* near-interfacial H_i defect in an a-HfO2/a-InGa3Zn2O8 stack, host a-InGa3Zn2O8, depth from interface 1: 0.9 Å, bonded neighbors: 1 O at q = +1, 1 O at q = -1: HISS (remark: one site in one model; one charge is only metastable; the glass itself may hold the carrier; includes a wider rearrangement of the stack; the H stays a proton, with its electrons on the stack's own atoms; the same calculation in HSE06 missed its lab check) transition level above valence band of amorphous InGa3Zn2O8 (+1/-1) 4.69 eV
* N occupying the oxygen site in a-InGaZnO4 cooled from the melt at 270 K/ps, at the oxygen position bound to zinc at 1.89, 1.95 and 2.10 Å and to indium at 2.17 Å before defect formation: HSE06 (remark: a learned potential made the glass; not checked against measurements, and a related check on crystals missed; one site in one model) reaction energy of filling the O vacancy (negative if favourable) (from ½N2, charge 0 when empty and -1 when filled, Fermi level at the conduction band minimum) 0.11 eV, reaction energy of filling the O vacancy (negative if favourable) (from ½N2, charge +2 when empty and -1 when filled, Fermi level at the conduction band minimum) -0.51 eV
* t-HfO2 (100) slab in vacuum (P42/nmc, 8 cation layers), indexed with a = 3.6 Å, b = 3.6 Å, c = 5.2 Å, 2 × (O → 2 F) per 37 Å² surface cell on each side: LDA on r2SCAN+rVV10 geometries (remark: not checked against measurements) energy of the crystal that it was cut from relative to the bulk monoclinic (P21/c) phase 114.6 meV per cation
* Ta(C2H5)I4(a) → TaI4(a) + C2H5(a) at the Al-terminated Al3Ta(110) surface: harmonic transition-state theory on rev-vdW-DF2 (remark: this method missed its lab check on barriers) log10 of the forward rate constant in s⁻¹ (200 °C) 9.4, log10 of the forward rate constant in s⁻¹ (300 °C) 10.0, log10 of the forward rate constant in s⁻¹ (400 °C) 10.4, log10 of the backward rate constant in s⁻¹ (300 °C, per site at unit coverages) 0.0
* amorphous SiO2 with 4.1 F per nm², surface F atom (bonded to Si; 0.2 Å below the surface's top heavy atom; one of 6 alike): r2SCAN on r2SCAN+rVV10 geometries (remark: one small patch, and a learned potential made the glass; the surface is metastable, as it has a lower form) Bader charge of F (ground state) -0.83 e, Bader charge of F (with the core hole, counting its charge) 0.01 e, range of the initial-state F 1s shifts over the like atoms (highest less lowest) 0.55 eV
* gas-phase reaction SiMe3(NC4H8) + HF → SiMe2F(NC4H8) + CH4, NC4H8: pyrrolidino: ωB97M-V//PBE0-D3(BJ) (remark: not checked against measurements; the barrier from the reactants' complex may be much higher) activation enthalpy at 298 K (one step, from separated reactants) 121.6 kJ/mol, Gibbs energy of activation at 298 K and 1 bar (one step, from separated reactants) 170 kJ/mol, Gibbs energy of activation at 500 K and 1 bar (one step, from separated reactants) 202 kJ/mol, Gibbs energy of activation at 700 K and 1 bar (one step, from separated reactants) 235 kJ/mol
* Ru at the Ir(111)/α-quartz SiO2(0001) coincidence interface with O-terminated SiO2, one impurity atom per 0.83 nm², near-coincidence match of 13:4 surface cells, in-plane rotation 13.9°, misfit accommodated by straining SiO2 -0.4% and -0.4%: r2SCAN (remark: this method missed its lab check; an idealized interface, with no sites tried inside the SiO2; the partner has distorted; the fracture surfaces are metastable; the bare oxygen-rich face may have a lower form) Rice-Wang change in the work of separation per solute atom (negative if embrittling) (solute on the Ir fracture surface) 0.28 eV, change in the work of separation per area (solute on the Ir fracture surface) 0.05 J/m²
* Cu self-diffusion along the Σ19 (331)[1-10] symmetric tilt grain boundary in fcc Cu: r2SCAN (remark: this method missed its lab check) migration barrier of the Cu vacancy (along [1-10]) 0.27 eV, migration barrier of the Cu vacancy (along [11-6]) 0.34 eV, migration barrier of the Cu self-interstitial (along [1-10]) 0.37 eV, migration barrier of the Cu self-interstitial (along [11-6]) 0.51 eV